DFT results

formula & space group & case & functional & remark & result \\
\hline
orthorhombic LiBiSeTe & Pmn2$_1$ & +3% uniaxial strain along [001], other dimensions held & GGA-PBEsol & - & mean distance to the nearest neighbour 2.702 Å; shortest distance from Bi to its first shell of neighbours 2.777 Å; longest distance from Bi to its first shell of neighbours 3.599 Å \\
trigonal Hg$_6$SSe$_5$ & P3m1 & on the lattice of Cd6SSe5 & GGA-PBEsol & - & mean distance to the nearest neighbour 2.608 Å; mean distance from the Hg site to its 4 nearest neighbours 2.620 Å \\
trigonal Ta$_2$Ag & P$\bar{3}$m1 & on the lattice of Mo2Ag & GGA-PBE & - & mean distance to the nearest neighbour 2.628 Å; mean distance from the Ta site to its 14 nearest neighbours 2.949 Å \\
VWSe$_4$ & - & nanosheet, +1% biaxial strain in its plane & GGA-PBEsol & - & mean distance to the nearest neighbour 2.492 Å; height between the outermost atoms 3.235 Å; shortest distance from Se to its first shell of neighbours 2.473 Å; longest distance from Se to its first shell of neighbours 2.525 Å \\
Hg2BrI & I4mm & on the lattice of Hg2ClI & r2SCAN meta-GGA & - & mean distance to the nearest neighbour 2.620 Å; mean distance from the Br site to its first shell of neighbours 2.583 Å \\
MoGeSi & P4/mmm & +1.5% biaxial strain in the (001) plane, other dimensions held & GGA-PBEsol & - & mean distance to the nearest neighbour 2.628 Å; shortest distance from Si to its first shell of neighbours 2.554 Å; longest distance from Si to its first shell of neighbours 2.723 Å \\
FeCo2NiB2 & Cm & +2% biaxial strain in the (010) plane, other dimensions held & GGA-PBEsol & - & mean distance to the nearest neighbour 2.120 Å; shortest distance from B to its first shell of neighbours 2.082 Å; longest distance from B to its first shell of neighbours 2.174 Å \\
AlB4N5 & R3m & +2% biaxial strain in the (10-10) plane, other dimensions held & GGA-PBEsol & - & mean distance to the nearest neighbour 1.592 Å; shortest distance from N to its first shell of neighbours 1.550 Å; longest distance from N to its first shell of neighbours 1.655 Å \\
rhombohedral InAlPSb & R3m & +2% uniaxial strain along [11-20], other dimensions held & GGA-PBE & - & mean distance to the nearest neighbour 2.518 Å; shortest distance from In to its first shell of neighbours 2.634 Å; longest distance from In to its first shell of neighbours 2.870 Å \\
cubic TiGeO$_4$ & F$\bar{4}$3m & - & r2SCAN meta-GGA & doubtful: two programs disagree under PBEsol & mean distance to the nearest neighbour 1.746 Å \\
kappa-Co3AlC & Pm-3m & on the lattice of Co3ZnC & GGA-PBE & - & mean distance to the nearest neighbour 2.021 Å; mean distance from the Al site to its 12 nearest neighbours 2.640 Å \\
monoclinic CuZr & Cm & +2% biaxial strain in the (010) plane, other dimensions held & GGA-PBEsol & - & mean distance to the nearest neighbour 2.640 Å; shortest distance from Zr to its first shell of neighbours 2.725 Å; longest distance from Zr to its first shell of neighbours 3.408 Å \\
boron antimonide & - & nanosheet, -1% biaxial strain in its plane & GGA-PBEsol & - & mean distance to the nearest neighbour 2.115 Å; height between the outermost atoms 0.000 Å; shortest distance from Sb to its first shell of neighbours 2.115 Å; longest distance from Sb to its first shell of neighbours 2.115 Å \\
orthorhombic Hf$_2$Mo$_2$CN & Cmmm & +3% biaxial strain in the (010) plane, other dimensions held & GGA-PBEsol & - & mean distance to the nearest neighbour 2.176 Å; shortest distance from Mo to its first shell of neighbours 2.147 Å; longest distance from Mo to its first shell of neighbours 2.161 Å \\
LaNi2P2 & I4/mmm & on the lattice of LaNi2Ge2 & GGA-PBE & - & mean distance to the nearest neighbour 2.539 Å; mean distance from the P site to its 5 nearest neighbours 2.456 Å \\
BaPd2As2 & C2/m & on the lattice of BaNi2As2 & GGA-PBE & - & mean distance to the nearest neighbour 2.675 Å; mean distance from the Pd site to its 4 nearest neighbours 2.516 Å \\
tetragonal RhPtAl$_2$ & P4/mmm & on the lattice of RhNiAl2 & GGA-PBE & - & mean distance to the nearest neighbour 2.545 Å; mean distance from the Pt site to its 8 nearest neighbours 2.582 Å \\
orthorhombic MoPt$_2$ & Immm & +2.4% biaxial strain in the (001) plane, other dimensions held & GGA-PBE & - & mean distance to the nearest neighbour 2.761 Å; shortest distance from Pt to its first shell of neighbours 2.736 Å; longest distance from Pt to its first shell of neighbours 2.871 Å \\
tetragonal Fe$_2$IrAl & P4/mmm & on the lattice of Fe2CoAl & GGA-PBEsol & - & mean distance to the nearest neighbour 2.434 Å; mean distance from the Ir site to its 12 nearest neighbours 2.581 Å \\
monoclinic Al$_6$P$_2$As$_3$Sb & Cm & +1.6% uniaxial strain along [001], other dimensions held & GGA-PBE & - & mean distance to the nearest neighbour 2.460 Å; shortest distance from P to its first shell of neighbours 2.425 Å; longest distance from P to its first shell of neighbours 2.436 Å \\
aluminum nitride & - & nanosheet & GGA-PBE & - & mean distance to the nearest neighbour 1.807 Å; height between the outermost atoms 0.000 Å; lattice constant a 3.130 Å; mean distance from the Al site to its 3 nearest neighbours 1.807 Å \\
cubic titanium carbide & Fm$\bar{3}$m & on the lattice of VC & r2SCAN meta-GGA & - & mean distance to the nearest neighbour 2.074 Å; mean distance from the Ti site to its 6 nearest neighbours 2.074 Å \\
tetragonal GeScGaTe$_4$ & I$\bar{4}$m2 & on the lattice of GeScSbTe4 & GGA-PBE & - & mean distance to the nearest neighbour 2.969 Å; mean distance from the Ga site to its 6 nearest neighbours 3.013 Å \\
lead(II) oxide & - & nanosheet & DFT-LDA & - & mean distance to the nearest neighbour 2.296 Å; height between the outermost atoms 2.403 Å; lattice constant a 3.912 Å; mean distance from the Pb site to its 4 nearest neighbours 2.296 Å \\
NaCl-type holmium antimonide & - & on the lattice of HoBi & GGA-PBEsol & - & mean distance to the nearest neighbour 3.132 Å; mean distance from the Sb site to its 6 nearest neighbours 3.132 Å \\
tetragonal GaSc$_4$N$_5$ & I4/m & on the lattice of InSc4N5 & GGA-PBEsol & - & mean distance to the nearest neighbour 2.241 Å; mean distance from the Ga site to its 6 nearest neighbours 2.251 Å \\
BaSnPb2O6 & P4/mmm & on the lattice of BaSnZr2O6 & GGA-PBEsol & - & mean distance to the nearest neighbour 2.246 Å; mean distance from the Pb site to its 6 nearest neighbours 2.081 Å \\
VRe2Sn & Ama2 & on the lattice of VMn2Sn & GGA-PBE & - & mean distance to the nearest neighbour 2.585 Å; mean distance from the Re site to its first shell of neighbours 2.719 Å \\
W3MoSe8 & Imm2 & +1% biaxial strain in the (001) plane, other dimensions held & PBE+D3(BJ) & - & mean distance to the nearest neighbour 2.534 Å; shortest distance from Se to its first shell of neighbours 2.530 Å; longest distance from Se to its first shell of neighbours 2.542 Å \\
SnCuO$_2$ & - & nanosheet, +1.6% uniaxial strain along a shortest lattice vector & GGA-PBEsol & - & mean distance to the nearest neighbour 2.002 Å; height between the outermost atoms 1.509 Å; shortest distance from O to its first shell of neighbours 1.915 Å; longest distance from O to its first shell of neighbours 1.951 Å; transverse strain in the plane -0.719 % \\
GdGa3O6 & Cm & on the lattice of InGa3O6 & GGA-PBE & - & mean distance to the nearest neighbour 1.921 Å; mean distance from the Gd site to its 4 nearest neighbours 2.094 Å \\
zirconium ditelluride & - & nanosheet & GGA-PBEsol & - & mean distance to the nearest neighbour 2.901 Å; height between the outermost atoms 3.716 Å; lattice constant a 3.860 Å; mean distance from the Te site to its 3 nearest neighbours 2.901 Å \\